- amorphous In-Ga-Zn oxide (In:Ga:Zn = 1:3:2), Ga atom (with a share of the trapped electrons; neighbours O at 1.85, 1.89 and 1.97 Å; nearest metal In at 2.64 Å; 1.71 Å from the defect) at an O vacancy (charge 0; the missing O was bonded to 3 In and 1 Ga; nearest metals Ga at 1.7 Å, In at 2.2 Å, In at 2.5 Å, In at 2.6 Å and Zn at 3.1 Å): r2SCAN ΔSCF (remark: not checked against measurements; a learned potential made the glass) Ga 2p core-level binding energy shift relative to the Ga average in the defect-free film -0.77 eV
- 4H-SiC [P6_3mc], point defect Co_i, spin state with total moment 2 μB for defect charge +1 and 1 μB for defect charge 0, metastable form of the defect at charge +1: hybrid DFT (HSE06) (remark: one charge is never the lowest (negative U); such energies were too low in their lab check) vertical emission energy for radiative electron capture at charge state +1 1.15 eV, vertical electron photoionization energy of the defect in charge state 0 2.07 eV, vertical emission energy for radiative hole capture at charge state 0 1.07 eV, vertical excitation energy from the VBM to the defect level, initial charge state +1 1.99 eV